According to r2SCAN, vacancy-mediated Au diffusion in OsAl in Pm-3m, no. 221 (substitutional on the Al site, paired with V_Al) has a QTAIM (Bader) net atomic charge of Au at the saddle point of -1.27 e, a μ(Au) at the transition state of 0 μB, a defect relaxation volume in the saddle-point configuration of 8.8 Å³, a minimum Au-Al distance at the transition state of 2.63 angstrom and a minimum Au-Os distance at the transition state of 2.71 angstrom.

At the r2SCAN level, Au diffusing interstitially in vanadium nitride (VN) in P-6m2, no. 187 shows a QTAIM (Bader) net atomic charge of Au at the saddle point of 0.04 e, a μ(Au) at the transition state of 0 μB, a defect relaxation volume in the saddle-point configuration of 25.1 Å³, a minimum Au-N distance at the transition state of 2.14 angstrom and a minimum Au-V distance at the transition state of 2.49 angstrom.

At the r2SCAN level, Au migration by the vacancy mechanism in RuSi in Pm-3m (on Ru's site, paired with a vacancy of Ru) shows a QTAIM (Bader) net atomic charge of Au at the saddle point of -0.92 e, a μ(Au) at the transition state of 0 μB, a defect relaxation volume in the saddle-point configuration of 9.2 Å³, a minimum Au-Si distance at the transition state of 2.58 angstrom and a minimum Au-Ru distance at the transition state of 2.85 angstrom.

At the r2SCAN level, vacancy-mediated Au diffusion in Ti2CN in I4_1/amd, no. 141 (alloy with ordered site occupancy, diffusing atom at a Ti lattice site, forming a pair with a missing Ti atom) shows a Bader charge of Au in the lowest-energy configuration of -0.37 e, a m_Au, lowest-energy state of 0 μB, a defect relaxation volume in the ground state of 4.7 Å³, a d_min(Au-C) in the lowest-energy configuration of 2.26 angstrom, a d_min(Au-N) in the lowest-energy configuration of 2.41 angstrom and a d_min(Au-Ti) in the lowest-energy configuration of 2.62 angstrom.